First-principles data

trigonal PoSbBr [P3m1], atomically thin sheet, 3 layers thick / LDA (remark: doubtful) / workfunction 6.68 eV
triclinic CdGa2Se2Te2 [P1], Pb replacing Ga (site 1 of 2), 10% Pb substitution / r2SCAN / lattice constant a 5.979 angstrom / b-axis lattice constant 6.048 angstrom / cell length c 7.112 angstrom / average bond length at the dopant site (4 nearest neighbors) 2.908 angstrom / ΔV_atom/V_atom 1.635 %
tetragonal BaIn3Bi [I4mm], (100)-oriented surface, 9.8 Å thick / HSE06 (remark: doubtful: the cells may differ in a second way, such as a distortion that only some of them made, so their differences needn't come from the stated change) / workfunction 3.67 eV
Sc5SiS5 [C2/m], Hf substituting for Sc (site 1 of 3), 1 in 20 / optB88-vdW / D(E) averaged from about 0.4 eV below to about 0.4 eV above E_F 0.250 states/eV per atom
tetragonal V3W3N4 [P4mm], (110)-oriented surface, 4.1 Å thick / r2SCAN+SOC (remark: doubtful: it includes the strain energy of another functional's geometry) / E_surf 1.61 J m⁻²
tetragonal Hf12ZrAl3 [P4/mmm], neutral Al antisite on the Hf site (site 4 of 5), 32-atom cell, chemical potentials of the pure elements / PBEsol / defect formation energy -0.60 eV
tetragonal Ca2RhPt3Sn4 [P-4m2], neutral Sn vacancy defect (site 1 of 3), 30-atom cell, chemical potentials of the pure elements / r2SCAN+SOC (remark: doubtful: it includes the strain energy of another functional's geometry) / defect formation energy 1.64 eV
orthorhombic MgCd2STe2 [Imm2] / HSE06 / theoretical minimum vertical band gap 1.889 eV
cubic MgZrPd2 [Fm-3m], (110)-oriented surface, 11.4 Å thick / HSE06 / theoretical bandgap 0.00 eV
hexagonal CaRh3GaGe [P-6m2], neutral Ga antisite on the Ge site, 36-atom supercell / BLYP / D(E) averaged from about 0.4 eV below to about 0.4 eV above E_F 0.478 states/eV per atom
K2Se5 [C2/m], (010) surface, 12.4 Å film / PBEsol / theoretical bandgap 0.65 eV
rhombohedral Sr3GeN3 [R-3] / MN12-SX / theoretical maximum bandgap in the neighbourhood of the Fermi energy 0.839 eV / theoretical gap between the highest occupied and lowest unoccupied levels 0.582 eV
hexagonal Mn12Co12WGe11 [P-62m] / HISS / D(E) averaged from about 0.4 eV below to about 0.4 eV above E_F 0.244 states/eV per atom / spin polarization near the Fermi level -24.66 % / maximum atom-resolved spin moment 3.906 Bohr magnetons
Nb4AlC2As [P-6m2], neutral Al interstitial, 32-atom cell / r2SCAN / maximum atomic displacement in the host lattice 0.908 angstrom
rhombohedral MgCN2 [R-3m], (11-20)-oriented surface, 9.8 Å thick / HSE06 / IP 6.20 eV
tetragonal ordered CdSe0.2Te0.8 [I-4m2] / LDA (remark: doubtful: it includes the strain energy of another functional's geometry) / formation enthalpy -0.37 eV per atom
tetragonal MgLa2N2 [I4/mmm], (100)-oriented surface, 9.3 Å thick / r2SCAN+SOC / workfunction 2.50 eV
stannite Cu2ZnSnSe4, Y replacing Sn, 1 out of 4 / SOGGA11 (remark: doubtful: it includes the strain energy of another functional's geometry) / ΔE_sub -2.94 eV
trigonal Sr6NiPt [P312] / PBEsol / modulus of rigidity (Hill average) 12.26 GPa / Young's modulus (Voigt–Reuss–Hill average) 30.68 GPa / frequency of the highest optical mode at Γ in the computed cell 139.1 cm^-1 / alloy formation enthalpy from the P6322 parent compounds Sr3Pt and Sr3Ni 0.657 meV/atom / ν_H 0.251 / aggregate compressional wave velocity V_P 3.004 km s⁻¹
tetragonal Zr2TiGeO8 [I-4], Ga replacing Ge, 1 out of 4 / LDA (remark: doubtful: the moment doesn't fit the electron count, so bands are partly filled on this k-mesh) / total spin moment m_s of the cell 0.547 Bohr magnetons / maximum atom-resolved spin moment 0.041 Bohr magnetons
rhombohedral AlSiTe [R-3m] / r2SCAN+rVV10 / formation enthalpy -0.29 eV per atom
rock-salt SrS [Fm-3m], (110)-oriented surface, 4.2 Å thick / vdW-DF / electron affinity χ 1.34 eV
tetragonal ordered Hf2.5Zr0.5Co2 [P4/mmm], Mn replacing Co (14-fold site), 1 out of 16 / PBEsol / lattice constant a 3.139 angstrom / cell length c 16.59 angstrom / average bond length at the dopant site (14 nearest neighbors) 2.877 angstrom / ΔV_atom/V_atom -0.190 %
hexagonal La3Pt2NiIn3 [P-62m], (10-10)-oriented surface, 6.6 Å thick / PBEsol / theoretical bandgap 0.00 eV